1. bare bixbyite-type In₂O₃(111), ligand transfer O* + COF2 → O-COF* + F*, which hands F to a top In atom (originally bonded to 5 O), 1.78 nm² cell: rev-vdW-DF2//r2SCAN+rVV10 (remark: not checked against measurements; a barrierless path may exist; a higher saddle may lie on the way; the saddle covers only a later part of the step; the saddle covers only part of the step) reverse reaction barrier 0.00 eV
2. N(Si)2 dangling-bond defect near the interfaces of Si₃N₄ with the polar faces of Al₀.₂₅Ga₀.₇₅N, 2.4 Å into the amorphous Si3N4 from interface 2, the N face, (000-1), of Al0.25Ga0.75N against Si3N4, total charge 0, reaction: N-H + H′2 → N-H′ + HH′: r2SCAN+rVV10 (remark: one path at one site in one model; an end point may not be fully relaxed; more than one step, with one saddle converged; the path dips below its end; not checked against measurements) Ea,rev 1.18 eV
3. clean Ge(001)-2×1, reaction Si2H6(g) → Si2H5* + H* (dissociative adsorption; Si2H5 goes to the Ge atom and H to the B atom) at the two atoms of one dimer (bare Ge and bare B), 2.56 nm² cell: HSE06-D3(BJ)//r2SCAN+rVV10 (remark: r2SCAN+rVV10 missed its lab check on barriers; a barrierless path may exist; one fragment hasn't reached its own site; other bonds change too) Ea,rev 0.49 eV
4. otherwise bromine-covered silicon (001)-(2×1) surface, reaction BH3(g) → BH2* + H* (dissociative adsorption) at the two atoms of one dimer (bare Si and bare Si), 2.36 nm² cell: RPBE//r2SCAN+rVV10 (remark: r2SCAN+rVV10 missed its lab check on barriers; a higher saddle may lie on the way; the saddle covers only a later part of the step; the saddle covers only part of the step) Ea,rev 0.06 eV